crystal; system; method; remark; result
gas-phase reaction of Ga(C2H5)3 with CH3C(O)OH to form Ga(CH3C(O)O)(C2H5)2 by proton transfer and C2H6 elimination; -; PBE0-D3(BJ)//ωB97X-D3(BJ); the same calculation in ωB97M-V missed its lab check on activation energies; enthalpy of activation at 298 K (singlet pathway, from separated reactants) -45.2 kJ mol⁻¹
gas-phase abstraction Rh(EtCp)(cod) + OH → Rh(cyclo[C(CH2CH2)CHCHCHCH])(cod) + H2O; cod: 1,5-cyclooctadiene; PW6B95-D3(BJ)//ωB97X-D3(BJ); the same calculation in ωB97M-V missed its lab check on activation energies; 298 K activation enthalpy for the doublet channel measured from the separated-reactant asymptote -6.2 kJ mol⁻¹
protonolysis reaction Ta(OH)2Cl3(g) + H2O(g) → Ta(OH)3Cl2(g) + HCl(g); -; r2SCAN-D4//ωB97X-D3(BJ); "the same calculation in ωB97M-V missed its lab check on activation energies; the saddle lies below the separated products"; enthalpy of activation at 298 K (singlet pathway, from separated reactants) -12.3 kJ mol⁻¹
the gas-phase ligand exchange TaH3Cp2 + SiH3N(CH3)2 → TaH2(N(CH3)2)Cp2 + SiH4; -; ωB97M-V//ωB97X-D3(BJ); not checked against measurements; enthalpy of activation at 298 K (singlet pathway, from separated reactants) 129.8 kJ mol⁻¹
protonolysis reaction Ta(CH3)2Cl3(g) + HCl(g) → Ta(CH3)Cl4(g) + CH4(g); -; ωB97M-V//ωB97X-D3(BJ); this method missed its lab check on activation energies; enthalpy of activation at 298 K (singlet pathway, from separated reactants) 31.6 kJ mol⁻¹
formation of MoH(CH2CHCHCH2)2(OH) from Mo(CH2CHCHCH2)2 and H2O by gas-phase oxidative addition; -; PBE0-D3(BJ)//ωB97X-D3(BJ); the same calculation in ωB97M-V missed its lab check on activation energies; enthalpy of activation at 298 K (singlet pathway, from separated reactants) 62.8 kJ mol⁻¹
gas-phase protolysis Ti(N(CH3)2)3Cp + HI → Ti(N(CH3)2)3I + CpH; -; ωB97M-V//ωB97X-D3(BJ); "this method missed its lab check on activation energies; a far lower saddle may exist"; enthalpy of activation at 298 K (singlet pathway, from separated reactants) 100.5 kJ mol⁻¹
gas-phase abstraction Ir(acac)(cod) + CH3 → Ir(cyclo[CH2CH2CHCHCH2CHCHCH])(acac) + CH4; acac: acetylacetonate, cod: 1,5-cyclooctadiene; ωB97M-V//ωB97X-D3(BJ); this method missed its lab check on activation energies; 298 K activation enthalpy for the doublet channel measured from the separated-reactant asymptote 36.0 kJ mol⁻¹